Computed values

Task: estimate the ωB97M-V/SMD//B3LYP-D4 result for the aqueous cleavage of the Hf-O bond of Hf(OH)3-OHf(OH)3 (a cluster model of HfO2) by H2O2 (keeping its O-O bond) (3 further explicit waters, etchant at 1 mol/L, a path on which the metal first binds the new group) (remark: this method missed its lab check; the metal has fewer neighbors than in many solids, so may react far more easily than its film; the metal may hold too few waters; ωB97M-V's barriers on metals are below measured ones; forms with a further bridge, which can be much lower, were left out).
Answer: solvation part of ΔG_act (continuum model, T = 25 °C) -28.1 kJ mol⁻¹ and zero-point component ΔE_ZPE of the Gibbs activation energy at 25 °C 2.7 kJ mol⁻¹